Computed values

## wurtzite ZnO with Ca on 25% of the cation sites, (0001) film at +3% biaxial strain, one quasi-random Zn36Ca12O48 cell, uniform polarization reversal through the layered hexagonal structure
LDA results
remark: not checked against measurements
energy barrier to polarisation reversal, ΔEb: 71.1 meV per formula unit
ΔE between final and initial polarization states, E_final − E_initial, with dopants kept on their original sites: 2.6 meV per formula unit
spontaneous polarization Ps (half the switched charge along c): 56.5 μC/cm²

## isolated Ge adatom on Rh(111)
PBEsol results
shortest distance to an Rh atom at the most stable adsorption site: 2.41 Å
height above the topmost atom of the clean surface at the most stable adsorption site: 1.83 Å
net Bader charge at the lowest-energy adsorption site: 0.42 e
absolute Hirshfeld spin moment of the adatom at its most stable site: 0.00 μ_B
E_hcp − E_fcc: -0.050 eV

## V_O near the a-La₂O₃/a-SiO₂ interface, 4.9 Å deep in the a-La₂O₃ layer measured from interface 1, bonded to 4 La
HISS results
remark: one site in one model; includes a wider rearrangement of the stack; the carrier is trapped on other atoms nearby; not converged with the cell's size; the same calculation in HSE06 missed its lab check
effective Hubbard correlation energy U of the defect at charge 0: 0.39 eV
effective Hubbard correlation energy U of the defect at charge -1: 0.23 eV

## the aqueous oxidation of the Ge-Ge bond of Ge(OGeH3)3-GeH3 (a cluster model of germanium under its native oxide) by H2O2, 3 further explicit waters, etchant at 1 mol/L, multistep oxidation
ωB97M-V/SMD//B3LYP-D4 results
remark: this method missed its lab check
electronic energy ΔE of the prereaction complex referenced to the free reactants: -46.5 kJ mol⁻¹
ΔEel(separated reactants → TS1, Ge–O formation + 2 H transfers): 23.2 kJ mol⁻¹
Eel(adduct intermediate) − Eel(separated reactants): 17.8 kJ mol⁻¹
electronic energy of the second transition state relative to the separated reactants, Ge-O forms, Ge-Ge breaks, O-O breaks and H transfer: 52.3 kJ mol⁻¹
electronic energy of the post-reaction complex with respect to the separated reactants: -416.1 kJ mol⁻¹